Computed values

1. hexagonal BN, interstitial H atom next to O replacing N (H_i–O_N), Cs-symmetric defect with net charge 0, using measured cell parameters: PBEsol hydrogen–boron bond distance in the defect center 1.209 angstrom, average distance between the defect O atom and 2 neighboring B atoms 1.442 angstrom